Si-terminated C54 TiSi2(010) with one adsorbed F atom per cell, cut with its top layer 0.72 Å above the next (Ti) layer, 163 Å² surface cell, with a the shortest axis and c the longest by r²SCAN (remark: the bare face reconstructs in this cell) => mean Ti-F bond length between added atoms and the substrate 1.79 Å